DFT results

[r²SCAN] TiN in Fm-3m, Ag impurity, rich limits from the elemental reference phases or the onset of spontaneous vacancy formation, neglecting secondary compound phases (remark: not checked against measurements): Ti-rich equilibrium activation enthalpy of interstitial diffusion, with its most stable site as the zero of energy = 7.48 eV, N-rich equilibrium activation enthalpy of interstitial diffusion, with its most stable site as the zero of energy = 9.69 eV